Hf2V2CN3 (Pmm2, No. 25) was studied in DFT-PBEsol (remark: doubtful: two programs disagree under PBEsol), where its largest on-site spin moment equals 0.734 μ_B.

Within PBEsol+U, the barium lanthanum iron oxide Ba2LaFeO6 (Fm-3m, No. 225) (remark: not the ground state) is found to have a largest on-site spin moment of 3.154 μ_B.

the neodymium tin nitride Nd3SnN (Pm-3m, No. 221) was studied in HISS, where its largest on-site spin moment equals 3.010 μ_B.

Within N12, Cu2SnSiO6 (Pmm2, No. 25) (remark: not the ground state) is found to have a largest on-site spin moment of 0.578 μ_B.

gadolinium vanadate (P2/c, No. 13) (on the lattice of GdTaO4) was studied in hybrid DFT (HSE06), where its largest on-site spin moment equals 6.953 μ_B.

Within PBEsol+SOC, Ba2CrNbSO5 (I4mm, No. 107) (remark: not the ground state) is found to have a largest on-site spin moment of 2.706 μ_B and a largest magnitude of the atomic orbital moment μL of 0.045 μ_B.

CuSnO3 (Pmma) was studied in HISS, where its largest on-site spin moment equals 0.823 μ_B.

Within PBEsol+U, DyYV2O8 (I-4m2) is found to have a largest on-site spin moment of 4.937 μ_B.

the strontium manganese tin oxide Sr2MnSnO6 (I4/m, No. 87) (+1.2% biaxial strain in the (001) plane) was studied in r2SCAN+rVV10, where its largest on-site spin moment equals 2.615 μ_B, its strain energy equals 3.473 meV atom⁻¹ and its average in-plane stress (tensile positive) equals 3.812 GPa.

Mg3Mn3Se4Te2 (P3m1, No. 156) (+3% biaxial strain in the (0001) plane) was studied in DFT-PBEsol (remark: not the ground state), where its largest on-site spin moment equals 4.388 μ_B, its strain energy equals 10.26 meV atom⁻¹ and its average in-plane stress (tensile positive) equals 1.989 GPa.

Mn2As2O7 (C2/m) was studied in PBEsol0 (remark: not the ground state), where its largest on-site spin moment equals 4.592 μ_B.

Within hybrid DFT (HSE06), the silver chromium indium oxide Ag2CrInO4 (C2/m, No. 12) (remark: not the ground state) is found to have a largest on-site spin moment of 2.680 μ_B.

Within LAK, the cesium lithium manganese telluride CsLiMnTe2 (I-4m2, No. 119) (-0.8% biaxial strain in the (001) plane) (remark: not the ground state) is found to have a largest on-site spin moment of 4.410 μ_B.

VInO3 (R-3) was studied in DFT-PBEsol, where its largest on-site spin moment equals 1.551 μ_B, its Poisson's ratio (Voigt–Reuss–Hill average) equals 0.375, its polycrystalline P-wave velocity equals 6.429 km/s, its transverse acoustic velocity vT in polycrystalline form equals 2.878 km/s and its Debye temperature derived from elastic moduli equals 430.6 K.

the gold iron iodide AuFeI4 (I-4, No. 82) (on the lattice of AgFeI4) was studied in TASK, where its largest on-site spin moment equals 3.844 μ_B.

the gadolinium rubidium thallium sulfide Gd3Rb2TlS6 (C2/m, No. 12) was studied in B1WC, where its largest on-site spin moment equals 6.847 μ_B.